Simulation summary

formula  space group  functional  remark  ΔH_f [eV/atom]
Al1 B2 In1 P2 Sb2  Pmm2  GAM  -  0.42
Ir1 Sr1 Zn1  P-6m2  AM05  -  -0.09
CaNiAg4  P-6m2  PBEsol  -  -0.06
Ga1 Pt2 Sr1 Ti1  I-4m2  PET-MAD-S 1.6 (machine-learned potential)  -  -0.94
Ag1 Au4 Ti1  C2/m  PBEsol  -  -0.23
Ba1 Ca1 F6 Hg1  Imm2  SevenNet-l3i5 (machine-learned potential)  -  -3.09
Cu2 Ga3 La1  P6/mmm  r2SCAN  -  -0.47
Ga4 Ge1 Sb2 Se1  I-42m  PBEsol  -  -0.17
Li2BeSnS4  I-4  r2SCAN  -  -1.12
Au1 In1 S2  R-3m  PBEsol  -  -0.38
Al4 Cu1 Mo1  R-3m  PET-MAD-S 1.6 (machine-learned potential)  -  0.07
Br6 Cs1 Pb2 Rb1  Pmn21  rMS-RPBEl  doubtful: it relaxed to a cell whose proportions differ from the given one's by over 8%  -1.28
Al1 B3 Ga1 N5  R3m  MS0  -  -0.82
As4 Ga2 In3 Sb1  R3m  PBEsol  -  -0.16
S1 Se2 Sn2 Te1  Cm  HSE06+D3(BJ)  -  -0.27
Ga2 Hf5 N2 Zr1  Amm2  rev-vdW-DF2  doubtful: it includes the strain energy of another functional's geometry  -1.12